First-principles data

Compound, Symmetry, Functional, ΔH_f [eV/atom], measured
Na5ErMo4O16, I41/a, DFT-r2SCAN, -2.43, -
Mo2TiTe6, "C2/m, #12", r²SCAN+rVV10, -0.41, -
CrAgO4, "Cmcm, #63", DFT-r2SCAN, -1.22, -
Ca3SbN, "P63/mmc, #194", DFT-r2SCAN, -1.23, -
Na2MoBr6, R-3, r²SCAN+U+rVV10, -1.15, -
C5H4O2, "Pna21, #33", r²SCAN+rVV10, -0.29, -
Cu2MgTiS4, I-42m, DFT-r2SCAN, -1.07, -
Mg6AgGa, I4/mmm, DFT-r2SCAN, -0.07, -
InSr, "Cmcm, #63", DFT-r2SCAN, -0.56, -
In2ZnCo2Ti5, "P4/mbm, #127", DFT-r2SCAN, -0.21, -
Sr2CuGe2Si, Fmmm, DFT-r2SCAN, -0.59, -
SnCuBi2Se5, "Cmc21, #36", r²SCAN+rVV10, -0.35, -
SnAu5, "P-1, #2", DFT-r2SCAN, 0.01, "SnAu5 (ζ′, hcp, R32): formation enthalpy -34.8 kJ/mol"
Sr2Rh3Ge, R-3m, DFT-r2SCAN, -0.53, -
AlAgCu2, "Pmmn, #59", DFT-r2SCAN, -0.08, -
Ti3NiZnMgO9, "P3, #143", r²SCAN+U, -2.80, -
Ca2Ba2Sb2F, "I4/mmm, #139", r²SCAN+rVV10, -1.86, -
AlZn2V, "P4/mmm, #123", DFT-r2SCAN, -0.20, -
BaMg2Ag2, I4/mmm, DFT-r2SCAN, -0.21, -
OsPuH5, "Cmcm, #63", DFT-r2SCAN, -0.39, -
MgNi11, C2/m, DFT-r2SCAN, 0.00, -
Ca3Tl2F8, "C2/m, #12", r²SCAN+rVV10, -3.42, -
Tm5Ir4Ge10, P4/mbm, DFT-r2SCAN, -0.83, -
Rh5Zr, "Cmmm, #65", DFT-r2SCAN, -0.46, -
PtZrSc2O, "P4/mmm, #123", DFT-r2SCAN, -1.77, -
GaAu4Cu5, "P-1, #2", DFT-r2SCAN, -0.06, -
Nb2Ca4O9, "P21/c, #14", DFT-r2SCAN, -3.23, -
Ba3K2Br8, "Cmmm, #65", r²SCAN+rVV10, -2.29, -
InPtPdY, "P-3m1, #164", DFT-r2SCAN, -0.99, -
Ga4Au6Ca, "P-6, #174", DFT-r2SCAN, -0.34, -
NbLa2O5, "Pnma, #62", DFT-r2SCAN, -3.38, -
Zn4Au8Y, "I4/mmm, #139", DFT-r2SCAN, -0.38, -